Compound	Symmetry	Case	Theory	Remark	Result
Ag2ZnSiS4	I-4	-	r2SCAN meta-GGA	-	volume 20.8 Å³/atom
rhombohedral Y₂SiBr₂	R-3m	-	rVV10	-	formation energy -1.56 eV/atom
Cr2Co	Fd-3m	-1.5% biaxial strain in the (111) plane	r2SCAN meta-GGA	without LO-TO splitting	highest zone-center phonon frequency 333 cm-1
tetragonal LaOF	P4/nmm	-	r2SCAN meta-GGA	-	lowest optical phonon at the zone centre (negative if imaginary) 84.31 cm⁻¹